Simulation summary

Within vdW-DF-C09, Sn3Si2 (R-3m) (-1% (0001) biaxial strain) is found to have an electronic DOS in a window of about ±0.2 eV centered on the Fermi energy of 0.066 states/eV per atom, an E_strained − E_unstrained of 2.180 meV atom⁻¹ and a direction-averaged in-plane stress σ_ip (positive for tension) of -1.182 GPa.
Within revTPSS, Zr3WSe6 (R-3) (remark: doubtful: it includes the strain energy of another functional's geometry) is found to have a formation energy of -1.07 eV per atom.
Within BEEF-vdW, Hf7Te (Fm-3m) is found to have an atomic volume of 22.0 A^3/atom.
Within DFT (PBEsol), WSn2 (Fddd) is found to have an atomic volume of 20.5 A^3/atom.